First-principles data

| compound | case | method | remark | result |
|---|---|---|---|---|
| step SiH<sub>3</sub>CH<sub>3</sub>* → SiH<sub>2</sub>CH<sub>3</sub>* + H* on EtCp-precovered CoSi(100) (Co/Si termination, 1.9 EtCp nm⁻²) | lateral cell area: 1.56 nm² | RPBE//rev-vdW-DF2 | - | E<sub>TS</sub> − E(separately adsorbed products) 0.61 eV; E<sub>TS</sub> relative to the gas-phase reactant -0.07 eV |
| splitting of surface-bound SiH<sub>2</sub>Cl<sub>2</sub> into surface-bound SiHCl<sub>2</sub> and H on the Ni/Si-terminated (111) face of NiSi already carrying 8.6 CO adsorbates per square nanometer | lateral cell area: 1.16 nm² | optB88-vdW//rev-vdW-DF2 | the same calculation in rev-vdW-DF2 missed its lab check on clean surfaces' barriers; the layer rearranges into a higher form than its reference, and a lower one may exist; the surface itself rearranges; the barrier may be too high, as the path starts above the reactants' lowest state | E<sub>TS</sub> − E(separately adsorbed products) 1.61 eV |
| O<sub>2</sub>* splitting into 2 O* on Ru(10-15) precovered with 1.2 dmpd per nm² | 1.69 nm² cell, dmpd: 2,4-dimethylpentadienyl | r²SCAN+rVV10//rev-vdW-DF2 | the same calculation in rev-vdW-DF2 missed its lab check on clean surfaces' barriers | E<sub>TS</sub> − E(separately adsorbed products) 3.86 eV |
| N<sub>2</sub>H<sub>4</sub>* + I* → NH<sub>2</sub>NH* + HI* over Mo(110) at an I precoverage of 5.3 per nm² | lateral cell area: 1.12 nm² | r²SCAN+rVV10//rev-vdW-DF2 | the same calculation in rev-vdW-DF2 missed its lab check on clean surfaces' barriers; the barrier may be too high, as the path starts above the reactants' lowest state | E<sub>TS</sub> − E(separately adsorbed products) 1.01 eV; transition-state destabilization relative to the clean surface, both energies referenced to the gas (positive = less stable) 1.05 eV |